{"compound": "h-BN", "space_group": "P63/mmc", "system": "B on N's site next to Be on B's site, at the measured lattice, charge 0, spin 1/2, about Cs symmetry, nucleus: N with 3 B at 1.41 to 1.46 Å, 2.66 Å from the atom with the most spin, mean of 2 alike", "method": "HSE06", "nitrogen-14 hyperfine interaction tensor eigenvalue closest to zero [MHz]": -0.52, "principal component of A(¹⁴N) with the second-largest magnitude [MHz]": -1.06, "¹⁴N hyperfine A-tensor eigenvalue with the largest absolute value [MHz]": 4.10, "core spin-polarisation contribution to the ¹⁴N Fermi contact term [MHz]": -1.63}